Calculated properties

Q: What does N12 give for W-site Zr (Zr_W) in TiTa6W (space group Pm-3, no. 200) (1 out of 4)?
A: The density of states within about 0.4 eV of the Fermi level is 1.050 states/eV per atom.